Calculated properties

crystal	space group	system	functional	remark	surface energy [J/m2]
orthorhombic Ni₂Pt(010)	Immm, orthorhombic	-	r2SCAN meta-GGA	-	2.16
Sn2Ge3Te5	R3m	(10-17) surface	r2SCAN+rVV10	-	0.40
trigonal Li₇Si₂(10-11)	P-3m1, trigonal	-	r2SCAN meta-GGA	-	0.76
thiospinel CoRh2S4	Fd-3m	(331) surface	r2SCAN+rVV10	may be polar	1.38
BPH6	Pmn21	(110) surface	r2SCAN+rVV10	-	0.10
Li2MgCrRe2B6P12	P31m	(11-23) surface, no spin	r2SCAN meta-GGA	may be polar	1.72
monoclinic SrMo₂O₇(001)	P2₁/c, monoclinic	-	r2SCAN meta-GGA	-	0.20
Cu3In7	Im-3m	(332) surface	r2SCAN meta-GGA	-	0.59
tetragonal BaCu₂Zn₉(112)	I4₁/amd, tetragonal	-	r2SCAN meta-GGA	-	1.08
KTlRe2O8	P-1	(01-1) surface	r2SCAN meta-GGA	-	0.18
orthorhombic PdPt₄S₅(010)	Cccm, orthorhombic	-	r2SCAN meta-GGA	-	0.98
Pr3Th4N7	R3	(21-31) surface	r2SCAN meta-GGA	-	1.42
cubic VRhGe(210)	F-43m, cubic	-	r2SCAN+rVV10	-	2.33
Zn4SeS3	P-43m	(331) surface	r2SCAN meta-GGA	-	0.68
orthorhombic Mg₇SiN₆(112)	Ibam, orthorhombic	-	r2SCAN meta-GGA	may be polar	1.79
orthorhombic Zr₅Pt₂Au₃In₃Sn₂(101)	Imm2, orthorhombic	-	r2SCAN meta-GGA	-	1.53